DFT results

amorphous In-Zn oxide (In:Zn = 2:1), O atom (of a hydroxyl; neighbours Zn at 1.96 Å (which has 4 O), In at 2.30 Å (6 O), In at 2.30 Å (5 O); H at 0.975 Å; 0.98 Å from the defect) at interstitial H (charge +1; as a hydroxyl; nearest metals In at 2.6 Å, Zn at 2.6 Å, In at 2.7 Å, In at 2.7 Å and In at 3.0 Å), 1 eV broadening, energy scale calibrated to ZnO's measured peak | r²SCAN with half a core hole (remark: not checked against measurements; a learned potential made the glass; includes a lasting rearrangement of the glass) | O K-edge absorption cross section at the 1st of 4 peaks 1.19 Mb | O K-edge absorption cross section at the 2nd of 4 peaks 0.89 Mb | absolute height of the 3rd of 4 oxygen K-edge absorption peaks 0.83 Mb | maximum cross-section of the 4th of 4 peaks in the O K-edge absorption spectrum 0.56 Mb
amorphous In-Ga oxide (In:Ga = 2:1), O atom (neighbours Ga at 1.85 Å (which has 4 O), In at 2.08 Å (5 O), In at 2.31 Å (5 O); 2.19 Å from the defect) at an O vacancy (charge +2; the missing O was bonded to 2 In and 2 Ga; nearest metals In at 2.1 Å, Ga at 2.2 Å, In at 2.2 Å, Ga at 2.5 Å and Ga at 3.7 Å), 1 eV broadening, energy scale calibrated to ZnO's measured peak | r²SCAN with a full core hole (remark: not checked against measurements; a learned potential made the glass) | O K-edge absorption cross section at the 1st of 3 peaks 0.91 Mb | O K-edge absorption cross section at the 2nd of 3 peaks 0.81 Mb | absolute height of the 3rd of 3 oxygen K-edge absorption peaks 0.36 Mb
amorphous In-Ga-Zn-O (In:Ga:Zn = 2:3:1), O atom (neighbours Zn at 1.96 Å (which has 4 O), In at 2.02 Å (4 O), In at 2.08 Å (5 O)), pristine structure from quench run 7, 1 eV line broadening, absolute energy scale set by the measured peak of ZnO | r²SCAN with a full core hole (remark: not checked against measurements; a learned potential made the glass) | O K-edge absorption cross section at the 1st of 5 peaks 0.94 Mb | O K-edge absorption cross section at the 2nd of 5 peaks 0.75 Mb | absolute height of the 3rd of 5 oxygen K-edge absorption peaks 0.79 Mb | maximum cross-section of the 4th of 5 peaks in the O K-edge absorption spectrum 0.58 Mb | maximum cross-section of the 5th of 5 peaks in the O K-edge absorption spectrum 0.39 Mb
amorphous InZnO_x (In/Zn = 1/1), O atom (of a hydroxyl; neighbours Zn at 1.98 Å (which has 4 O), In at 2.15 Å (5 O), Zn at 2.20 Å (4 O); H at 1.004 Å; 1.0 Å from the defect) at interstitial H (charge +1; as a hydroxyl; nearest metals Zn at 2.5 Å, Zn at 2.5 Å, In at 2.6 Å, Zn at 2.9 Å and Zn at 2.9 Å), 1 eV broadening, energies calibrated against the measured ZnO peak | r²SCAN with a full core hole (remark: not checked against measurements; a learned potential made the glass) | O K-edge XANES peak cross-section (only peak) 1.57 Mb
amorphous GaZnO_x (Ga/Zn = 5/1), O atom (neighbours Ga at 1.82 Å (which has 4 O), Ga at 1.85 Å (4 O), Zn at 2.05 Å (5 O)), pristine structure from quench run 2, 1 eV line broadening, absolute energy scale set by the measured peak of ZnO | LAK with a full core hole on r²SCAN geometries (remark: not checked against measurements; a learned potential made the glass) | O K-edge absorption cross section at the 1st of 2 peaks 1.37 Mb | O K-edge absorption cross section at the 2nd of 2 peaks 0.40 Mb
melt-quenched amorphous InGaZnO₄ (quench rate 270 K/ps), O atom (neighbours In at 2.09 Å (which has 3 O), In at 2.20 Å (5 O), In at 2.30 Å (6 O); 3.23 Å from the defect) at an O vacancy (charge 0; the missing O was bonded to 3 In and 1 Ga; nearest metals In at 1.5 Å, In at 2.1 Å, In at 2.4 Å, Ga at 2.8 Å and In at 3.7 Å), 1 eV broadening, energies calibrated against the measured ZnO peak | r²SCAN with half a core hole (remark: not checked against measurements; a learned potential made the glass) | O K-edge absorption cross section at the 1st of 4 peaks 0.96 Mb | O K-edge absorption cross section at the 2nd of 4 peaks 0.90 Mb | absolute height of the 3rd of 4 oxygen K-edge absorption peaks 0.57 Mb | maximum cross-section of the 4th of 4 peaks in the O K-edge absorption spectrum 0.47 Mb
amorphous In-Ga-Zn-O (In:Ga:Zn = 3:1:2), O atom (neighbours Zn at 1.95 Å (which has 4 O), In at 2.05 Å (5 O), In at 2.06 Å (6 O)), pristine structure from quench run 7, 1 eV line broadening, absolute energy scale set by the measured peak of ZnO | r²SCAN with half a core hole (remark: not checked against measurements; a learned potential made the glass) | O K-edge absorption cross section at the 1st of 3 peaks 0.99 Mb | O K-edge absorption cross section at the 2nd of 3 peaks 1.03 Mb | absolute height of the 3rd of 3 oxygen K-edge absorption peaks 0.41 Mb
Ga₂O₃ (amorphous), O atom (neighbours Ga at 1.88 Å (which has 5 O), Ga at 1.89 Å (4 O), Ga at 1.95 Å (4 O); 2.91 Å from the defect) at an O vacancy (charge 0; the missing O was bonded to 3 Ga; nearest metals Ga at 2.1 Å, Ga at 2.1 Å, Ga at 2.3 Å, Ga at 3.0 Å and Ga at 3.2 Å), 1 eV broadening, energies calibrated against the measured ZnO peak | LAK with a full core hole on r²SCAN geometries (remark: not checked against measurements; a learned potential made the glass) | O K-edge absorption cross section at the 1st of 2 peaks 1.59 Mb | O K-edge absorption cross section at the 2nd of 2 peaks 0.40 Mb
amorphous InZnO_x (In/Zn = 5/1), O atom (neighbours In at 2.02 Å (which has 4 O), In at 2.12 Å (6 O), In at 2.18 Å (6 O)), pristine structure from quench run 1, 1 eV line broadening, absolute energy scale set by the measured peak of ZnO | r²SCAN with half a core hole (remark: not checked against measurements; a learned potential made the glass) | O K-edge absorption cross section at the 1st of 2 peaks 1.00 Mb | O K-edge absorption cross section at the 2nd of 2 peaks 0.99 Mb
amorphous In-Ga-Zn oxide (In:Ga:Zn = 3:1:1), O atom (neighbours In at 2.14 Å (which has 5 O), In at 2.32 Å (6 O), In at 2.34 Å (6 O), In at 2.41 Å (6 O)), defect-free, quenched sample 6, 1 eV broadening, energy scale calibrated to ZnO's measured peak | r²SCAN with a full core hole (remark: not checked against measurements; a learned potential made the glass) | O K-edge absorption cross section at the 1st of 2 peaks 0.94 Mb | O K-edge absorption cross section at the 2nd of 2 peaks 0.78 Mb
amorphous In-Ga-Zn oxide (In:Ga:Zn = 1:3:2), O atom (neighbours Ga at 1.89 Å (which has 5 O), Ga at 1.90 Å (4 O), Zn at 1.95 Å (4 O), Zn at 2.32 Å (5 O)), defect-free, quenched sample 6, 1 eV broadening, energy scale calibrated to ZnO's measured peak | r²SCAN with half a core hole (remark: not checked against measurements; a learned potential made the glass) | O K-edge XANES peak cross-section (only peak) 1.40 Mb
amorphous InGaO_x (In/Ga = 1/1), O atom (of a hydroxyl; neighbours Ga at 2.15 Å (which has 5 O), In at 2.16 Å (5 O), In at 2.35 Å (6 O); H at 0.979 Å; 0.98 Å from the defect) at interstitial H (charge +1; as a hydroxyl; nearest metals Ga at 2.5 Å, In at 2.6 Å, In at 2.9 Å, Ga at 3.1 Å and Ga at 3.2 Å), 1 eV broadening, energies calibrated against the measured ZnO peak | r²SCAN with half a core hole (remark: not checked against measurements; a learned potential made the glass) | O K-edge absorption cross section at the 1st of 3 peaks 0.73 Mb | O K-edge absorption cross section at the 2nd of 3 peaks 0.99 Mb | absolute height of the 3rd of 3 oxygen K-edge absorption peaks 1.39 Mb
amorphous In-Ga oxide (In:Ga = 1:2), O atom (neighbours Ga at 1.80 Å (which has 4 O), Ga at 1.86 Å (5 O), In at 2.33 Å (6 O); 2.6 Å from the defect) at an O vacancy (charge 0; the missing O was bonded to 3 Ga; nearest metals Ga at 1.6 Å, Ga at 2.0 Å, Ga at 2.1 Å, In at 3.3 Å and Ga at 3.4 Å), 1 eV broadening, energy scale calibrated to ZnO's measured peak | LAK with a full core hole on r²SCAN geometries (remark: not checked against measurements; a learned potential made the glass; includes a lasting rearrangement of the glass) | O K-edge absorption cross section at the 1st of 2 peaks 0.87 Mb | O K-edge absorption cross section at the 2nd of 2 peaks 0.80 Mb
amorphous In-Ga-Zn oxide (In:Ga:Zn = 3:2:1), O atom (neighbours Ga at 1.80 Å (which has 4 O), Zn at 1.91 Å (5 O), Zn at 1.92 Å (4 O)), defect-free, quenched sample 5, 1 eV broadening, energy scale calibrated to ZnO's measured peak | LAK with a full core hole on r²SCAN geometries (remark: not checked against measurements; a learned potential made the glass) | O K-edge absorption cross section at the 1st of 2 peaks 1.23 Mb | O K-edge absorption cross section at the 2nd of 2 peaks 0.63 Mb
amorphous InZnO_x (In/Zn = 1/2), mean spectrum of 8 random O atoms, pristine structure from quench run 5, 1 eV line broadening, absolute energy scale set by the measured peak of ZnO | LAK with a full core hole on r²SCAN geometries (remark: not checked against measurements; a learned potential made the glass) | O K-edge absorption cross section at the 1st of 2 peaks 0.86 Mb | O K-edge absorption cross section at the 2nd of 2 peaks 0.73 Mb
amorphous GaZnO_x (Ga/Zn = 1/5), O atom (neighbours Ga at 1.81 Å (which has 4 O), Zn at 1.91 Å (4 O), Zn at 2.01 Å (4 O)), pristine structure from quench run 2, 1 eV line broadening, absolute energy scale set by the measured peak of ZnO | r²SCAN with half a core hole (remark: not checked against measurements; a learned potential made the glass) | O K-edge XANES peak cross-section (only peak) 1.44 Mb